Calculated properties

Crystal & Space group & Theory & Calculated band gap [eV] \\
\hline
tetragonal YScZr₆Cu₄ & I4mm, #107 & HSEsol & 0.0 \\